First-principles data

Within r2SCAN, ScAsO3 (space group R3m) is found to have a calculated band gap of 4.64 eV. The (211) face of TiV5 (space group P-1) was studied in r2SCAN, where its surface energy σ equals 2.20 J/m^2. Ti2VC3 (space group Immm) was studied in r2SCAN, where its calculated band gap equals 0.00 eV. Within r2SCAN, KFeAlH6 (space group Imma) is found to have a shear elastic modulus of 47 GPa and a Young's modulus of 112 GPa. CoIr (space group P-6m2) was studied in r2SCAN, where its ρ_calc equals 16.17 g/cm³, its energy relative to the most stable decomposition products equals 11 meV atom⁻¹, its E_coh per atom equals 5.91 eV/atom and its N(E_F) equals 0.72 per eV per atom. Within SCAN, LiSrPO4 (space group P61) is found to have a total magnetic moment per atom of 0.00 μ_B/atom. HfTaSe4 (space group C2/m) was studied in vdW-DF3-opt2, where its formation energy per atom equals -1.04 eV/atom. Within r2SCAN, MnZnGe (space group F-43m) is found to have a mean atomic volume of 17.1 Å3/atom.